WC predicts that Cu3AsS3Se (Ama2) (remark: doubtful: it includes the strain energy of another functional's geometry) has an E_f of -0.20 eV per atom. r²SCAN predicts that Y2CoNi3Si4 (P-4m2) (+0.5% biaxial strain in the (100) plane) has a net magnetization of 0.08 μB/atom. WC gives VMo2 (P21/m) a mean atomic volume of 14.7 Å³/atom. RPA@r²SCAN predicts that Ti4AlC2O (P-6m2) has an E_f of -1.31 eV per atom. HSE gives SnPtSe4 (Imma) a calculated minimum vertical band gap of 1.094 eV. HLE16 gives Pb3MgS4 (P4/mmm) (+1% biaxial strain in the (001) plane) a mh* (harmonic average over directions) of 0.246 m₀. GGA-PBEsol gives Ta4W5 (I4/mmm) a K0 of 268 GPa. r²SCAN gives Na3Sc3Ga2N6 (P-6) (+1.6% biaxial strain in the (0001) plane) a mean atomic volume of 13.7 Å³/atom. r²SCAN-L predicts that AgTaO3 (C2/m) (at 1.5 GPa) has a CBM effective mass of 0.53 m₀. r²SCAN gives WFe2Pt (I-4m2) a density of states within about 0.2 eV of the Fermi energy of 0.595 states/eV per atom, an average band velocity magnitude at EF of 3.303 10⁵ m/s, a spin polarisation near the Fermi level of -22.76 % and a maximum site-projected spin moment of 2.612 μB. rev-vdW-DF2 predicts that TiTeSe2 (Pm) (+3.6% uniaxial strain along [100]) has a mean atomic volume of 23.6 Å³/atom. GGA-PBEsol gives PdPbF6 (R-3m) a Hill shear modulus of 18.12 GPa, a Hill-averaged Young's modulus of 49.74 GPa, an elastic tensor component C11 of 73.88 GPa, an elastic tensor component C12 of 56.18 GPa and an elastic tensor component C13 of 48.84 GPa. MACE-MPA-0 (machine-learned potential) gives Ni5Al4Ge (P4/mmm) a Hill shear modulus of 51.51 GPa, a Hill-averaged Young's modulus of 139.7 GPa, an elastic tensor component C11 of 198.4 GPa, an elastic tensor component C12 of 146.7 GPa, an elastic tensor component C13 of 143.9 GPa and an elastic tensor component C33 of 186.7 GPa. PET-OMat-S+D3(BJ) (machine-learned potential) predicts that Na2PdBr6 (R-3) has a mean atomic volume of 26.7 Å³/atom. GGA-PBEsol gives ReO3-type FeF3 (Pm-3m) (spins parallel) a net magnetization of 1.18 μB/atom. r²SCAN predicts that TiMnRhGe (F-43m) has an E_f of -0.54 eV per atom.